First-principles data

compound  symmetry  system  method  substitution energy [eV]
TiW2CN2  P-6m2  Bi substituting for W, 1 in 8  r²SCAN+rVV10  8.2
monoclinic CoPt2NiSi4  Pm, no. 6  Cu(Ni) center, 1 of 4 replaced  MACE-MPA-0 (machine-learned potential)  1.3